CoIrCaSi$_2$ [F222], F222-ordered / PBEsol+DMFT / largest lasting moment of a d shell in the paramagnet: 0.097 μB / largest instantaneous moment of a d shell: 1.353 μB / mass enhancement of the quasiparticles: 1.136